Q: What does scalar-relativistic r²SCAN give for a neutral Ti atom interacting with a neutral Ni atom in vacuum (μ < 0 if Ni is δ−, lowest-energy electronic solution found)?
A: The electric dipole moment at an internuclear distance of 1.1 Å is -3.91 D, the electric dipole moment at an internuclear distance of 1.2 Å is -3.87 D, the electric dipole moment at an internuclear distance of 1.3 Å is -0.86 D, the electric dipole moment at an internuclear distance of 1.4 Å is -0.92 D, the electric dipole moment at an internuclear distance of 1.5 Å is -1.04 D and the electric dipole moment at an internuclear distance of 1.6 Å is -1.19 D.

Task: estimate the DFT-HSE06 result for N on O's site in wurtzite ZnO (P63mc) (charge +2, spin 1/2, about Cs symmetry, nucleus: Zn with 2 O at 1.91 Å, 1 N at 1.93 Å and 2 Zn at 2.75 Å, 1.93 Å from the atom with the most spin) (remark: this charge is never the stable one; the isotropic part lacks core polarization).
Answer: a_iso(⁶⁷Zn) -19.8 MHz and axial hyperfine parameter b(⁶⁷Zn) (where A∥ = a + 2b) -0.92 MHz

Q: What does r²SCAN+rVV10 on rev-vdW-DF2 geometries give for an ordered monolayer of the carboxylic acid C9H18O2 (R-COOH → RCOO* + ½ H2, R = octyl) on adsorbate-free Cu(111) surface (remark: not checked against measurements; a small difference, which magnifies errors)?
A: The differential reaction energy per molecule from 3.64 to 4.55 molecules/nm² (negative = favorable) is -1.5 eV and the differential reaction energy per molecule from 4.55 to 5.21 molecules/nm² (negative = favorable) is -1.4 eV.

Q: What does ωB97M-V//ωB97X-D3(BJ) give for the gas-phase electron-impact dissociative ionization GeF₂Cl₂ + e⁻ → Cl⁺ + GeF₂Cl + 2e⁻ (remark: not checked against measurements)?
A: The minimum energy thermochemically required for the reaction at 0 K is 16.89 eV.

Q: What does rev-vdW-DF2//r²SCAN+rVV10 give for the ligand transfer O* + BBr3 → O-BBr2* + Br*, which hands Br to a top Mo atom (originally bonded to 6 O) on bare α-MoO3(010) (1.29 nm² cell) (remark: not checked against measurements; its electronic state is in doubt; the slab may be too thin)?
A: The adsorption energy of the reactant in the initial state, negative when bound is -0.30 eV.

Task: estimate the LAK on r²SCAN geometries result for an O atom (bonded to 1 In and 2 Ga; 2.99 Å from the defect) at interstitial H (charge -1; as a hydroxyl; nearest metals In at 2.6 Å, In at 2.8 Å, In at 2.9 Å, Ga at 3.0 Å and In at 3.1 Å) in a-In–Ga–Zn–O with cation ratio In:Ga:Zn = 2:2:1 (remark: such values missed their lab check; a learned potential made the glass; the structure isn't a minimum in HSE06; metals trap two of the electrons, and in HSE06 such forms are almost never as stable as charge +1; includes a lasting rearrangement of the glass).
Answer: oxygen-17 quadrupolar coupling C_Q 4.94 MHz

Task: estimate the RPBE//rev-vdW-DF2 result for CH₃NH* → CH₃N* + H* on the Si/Ti-terminated C54-TiSi₂(131) surface (lattice parameters a < b < c) (remark: not checked against measurements).
Answer: surface reaction energy ΔE, each adsorbate in its own cell -0.27 eV

Q: What does B3LYP-D4/C-PCM with 12 explicit outer waters give for [Ga(NH₃)₆]3+ in water (oct., spin mult. 1)?
A: The Ga–NH₃ distance (mean) is 2.102 Å, the number of solute–outer water hydrogen bonds with the solute as donor is 10 and the total number of HBs accepted from the outer solvating waters is 0.00.